Calculated properties

| Formula | Theory | Result |
|---|---|---|
| Pm-3m YPd3(111) on P63/mmc WS2(0001) | r2SCAN+rVV10 | shortest nearest-neighbor distance across the interface 2.55 angstrom; interfacial dipole shift -0.516 eV |
| LaRh2 (111) on top of hexagonal MoS2 (0001) | r2SCAN+rVV10 | shortest nearest-neighbor distance across the interface 2.36 angstrom; interfacial dipole shift -1.77 eV |
| Sr (0001) on top of Nb2O5 (100) | r2SCAN+rVV10 | shortest nearest-neighbor distance across the interface 2.35 angstrom; interfacial dipole shift -2.09 eV |
| LaZn (100) on top of NaH (100) | r2SCAN+rVV10 | shortest nearest-neighbor distance across the interface 1.78 angstrom; interfacial dipole shift 2.41 eV |
| V3S (100) on top of HfSiO4 (110) | r2SCAN+rVV10 | shortest nearest-neighbor distance across the interface 2.00 angstrom; interfacial dipole shift -0.607 eV |
| Ag2GeS3 (010) on top of Si (111) | r2SCAN+rVV10 | shortest nearest-neighbor distance across the interface 2.14 angstrom |
| VRh3 (110) on top of orthorhombic CaSnO3 (100) | r2SCAN+rVV10 | shortest nearest-neighbor distance across the interface 1.76 angstrom; interfacial dipole shift -0.616 eV |
| Fm-3m Au(111) on R-3m RbSmSe2(0001) | r2SCAN+rVV10 | shortest nearest-neighbor distance across the interface 3.39 angstrom; interfacial dipole shift 3.23 eV |
| Pnnm NiSb2(101) on P21/c As2Se3(010) | r2SCAN+rVV10 | shortest nearest-neighbor distance across the interface 2.76 angstrom; interfacial dipole shift 0.0680 eV |
| IrSi (101) on top of Ba2SnO4 (001) | r2SCAN+rVV10 | shortest nearest-neighbor distance across the interface 1.73 angstrom; interfacial dipole shift 4.18 eV |
| TiN (100) on top of AcOBr (001) | r2SCAN+rVV10 | shortest nearest-neighbor distance across the interface 2.92 angstrom; interfacial dipole shift 0.138 eV |
| AuSn (10-11) on top of Ag2GeS3 (100) | r2SCAN+rVV10 | shortest nearest-neighbor distance across the interface 2.45 angstrom; interfacial dipole shift -0.360 eV |